1. L21 Ni2CuSn, temperature: 300: PET-MAD, anharmonic (SCPH), static frequency at 300 K, on a structure that the potential relaxed and DFT didn't static frequency of the lowest optical mode at Γ at 300 K by SCPH in a learned potential 154 cm⁻¹